At the PBE level, trigonal Al1 As3 In2 (P3m1) (at the lattice parameters of In2AlSb3) shows an average distance from each atom to its closest neighbor of 2.752 Å and a mean distance d_avg of the 4 nearest atoms from the As site of 2.806 Å.
At the r2SCAN level, cubic Na3 Nb1 S4 (I-43m) shows a conduction-band effective mass of 1.16 mₑ.
At the PBE level, orthorhombic Ba1 O6 Sn1 Sr1 Ti1 (Pmmm) (external pressure of 7.5 GPa) (remark: without LO-TO splitting) shows a highest Γ-point phonon frequency of 782 cm-1.
At the SevenNet-0 (machine-learned potential) level, orthorhombic Mo2 W5 (Fmmm) (biaxially strained by +0.75% in the (100) plane) shows a cell volume per atom of 16 Å^3/atom.
According to LAK, orthorhombic Al1 Pb1 Pt3 Zn3 (Amm2) (remark: doubtful: it includes the strain energy of another functional's geometry) has a formation energy per atom of -0.3 eV/atom.
According to PBEsol, orthorhombic Mo1 O9 W2 (Cmmm) (biaxially strained by -4.5% in the (010) plane) has a maximum distance from O to its first-shell neighbors of 1.911 Å and an εzz (z normal to the (010) plane) of 1.526 %.
According to PBE+U, monoclinic Co2 F7 K2 (C2) has a cell volume per atom of 15 Å^3/atom.
At the PBEsol level, rhombohedral Cl2 Cs1 I1 (R-3m) (under +4.5% shear between [0001] and [1-100]) shows a strain energy Es of 1.364 meV atom⁻¹ and a shear stress component of 0.279 GPa.
At the PBE level, CaGeMoO6 (P312) (on the lattice of SrGeMoO6) shows an average distance from each atom to its closest neighbor of 2.005 Å and a mean distance d_avg of the 6 nearest atoms from the Ca site of 2.538 Å.
According to PBE, Ca2AgIn (Amm2) has a cell volume per atom of 29 Å^3/atom.
According to r2SCAN, orthorhombic Ge1 Si1 Ti1 Zr1 (Pmmm) (+3% [001] uniaxial strain) has a unit-cell edge length a of 3.745 Å, a b-axis lattice constant of 3.804 Å, a unit cell dimension c of 4.889 Å, a mass density of 5.717 g cm⁻³, an average distance from each atom to its closest neighbor of 2.669 Å and a shortest Ti–neighbor distance in the first coordination shell of 2.669 Å.
According to r2SCAN, orthorhombic Ge1 Hf2 Nb1 O8 (Pmm2) (at the lattice parameters of Hf2ZrNbO8) (remark: doubtful) has an electronic density of states near the Fermi level (within about 0.4 eV) of 0.201 states/eV per atom.